Calculated properties

At the harmonic transition-state theory on r2SCAN+rVV10//rev-vdW-DF2 level, the reaction Al(CH3)3Cl* + TiCl3* → Al(CH3)2Cl* + Ti(CH3)Cl3* on Al-terminated Al3Ti(110) (remark: the same calculation in rev-vdW-DF2 missed its lab check on barriers; may include the slab's own magnetism; the path's real top is probably higher; only an estimate, as no saddle converged) shows a log10 k_fwd (s⁻¹ per site, unit coverages) at 200 °C of 11.2, a log10 k_fwd (s⁻¹ per site, unit coverages) at 300 °C of 11.4 and a log10 k_fwd (s⁻¹ per site, unit coverages) at 400 °C of 11.5.

According to RPBE//rev-vdW-DF2, the reaction cyclo[CH(CH2CH3)CH2CH2CH2CH2]* → cyclo[C(CH2CH3)CH2CH2CH2CH2]* + H* on Al-terminated NiAl(100) (remark: not checked against measurements) has a reaction energy with each species adsorbed separately of -0.01 eV.

At the DFT-r2SCAN level, an O atom (bonded to 2 In and 1 Zn; 3.85 Å from the defect) at an O vacancy holding one H (charge -1; as H on metal; the missing O was bonded to 4 In; nearest metals In at 1.8 Å, In at 1.9 Å, In at 2.1 Å, In at 2.8 Å and Ga at 3.7 Å) in amorphous indium gallium zinc oxide with an atomic ratio of In:Ga:Zn = 5:1:3 (remark: not checked against measurements; a learned potential made the glass; it may ionize in a larger cell; metals trap two of the electrons, and in HSE06 such forms are almost never as stable as charge +1; without the cell's charged background, about 0.2 eV higher per unit of positive charge; with the core hole its sign may differ) shows a ΔEB(O 1s, initial state) with respect to the pristine-film O average of -0.72 eV and an initial-state ΔBE(O 1s) vs. the same atom without the defect of -0.04 eV.

At the DFT-r2SCAN level, the 36 Zn atoms in amorphous indium gallium zinc oxide with an atomic ratio of In:Ga:Zn = 1:1:2 (defect-free, melt-quenched sample 8) (remark: such values missed their lab check; a learned potential made the glass) shows an all-site mean magnitude of C_Q (eQV_zz/h) for ⁶⁷Zn of 21.8 MHz, a mean absolute ⁶⁷Zn quadrupolar coupling constant C_Q over the 29 sites coordinated by 4 O atoms of 21.6 MHz and a mean absolute ⁶⁷Zn quadrupolar coupling constant C_Q over the 7 sites coordinated by 5 O atoms of 22.5 MHz.

According to DFT-r2SCAN, Ni at the Σ7 (321)[-111] symmetric tilt grain boundary in fcc Rh (substituting for Rh 0.5 Å from the boundary plane, one solute atom per 0.81 nm²) (remark: this method missed its lab check) has a segregation energy from substitutional solution in bulk rhodium (negative when the solute is bound) of -0.23 eV.

According to CCSD(T)//ωB97X-D3(BJ), the gas-phase ion-pair formation e⁻ + Ge(iPr)Cl3 → GeCl3⁻ + iPr⁺ + e⁻ (remark: not checked against measurements) has a thermodynamic energy threshold E_thr at 0 K of 6.86 eV.

At the DFT-HSE06 level, the point defect Sc_Cd in zinc-blende cadmium telluride (using elemental reference phases for the atomic chemical potentials) (remark: a hybrid suits this metal reservoir poorly; not checked against measurements) shows a ΔHf (EF = E_VBM + Eg/2) of -1.47 eV, a ground-state defect charge for EF − EV = Eg/2 of 1 e and a formation energy at the VBM for charge state +1 of -2.26 eV.

According to r2SCAN+rVV10//rev-vdW-DF2, SiH2I2 adsorbed on Si-terminated MnP-type RhSi(011) (axes b < a < c) precovered with 15.2 F per nm² (slab area 1.58 × 10⁻¹⁴ cm² per cell) (remark: the same calculation in rev-vdW-DF2 missed its lab check on clean surfaces; the surface itself rearranges; the layer rearranges into a lower form than its reference; an adsorbed state may be short-lived; the layer has a lower arrangement that the search missed; may include a further rebuilding of the surface; the layer is metastable) has an adsorption energy E_ads (negative = bound) of -0.41 eV.